Simulation summary

Compound; Symmetry; Case; Theory; Result
Si2CGe; No. 115; As-for-Ge substitution, 1 out of 8; PBEsol; "a-axis lattice constant 3.482 angstrom; lattice constant c 9.947 angstrom; average bond length at the dopant site (4 nearest neighbors) 2.342 angstrom; relative change in volume per atom -0.165 %"
aluminium arsenide (AlAs); -; Mg-for-Al substitution, 1 out of 16; PBEsol; "a-axis lattice constant 5.702 angstrom; average bond length at the dopant site (4 nearest neighbors) 2.566 angstrom; relative change in volume per atom 0.910 %"